Calculated properties

1. ordered K₀.₂₅Na₀.₅Li₀.₂₅Br in Cmcm: HSE06 hybrid DFT calculated E_gap 5.51 eV
2. Gd₂Hf₂O₅S₂ in I4/mmm: r2SCAN meta-GGA VB1–VB2 splitting in the spin channel of the VBM 0.00 eV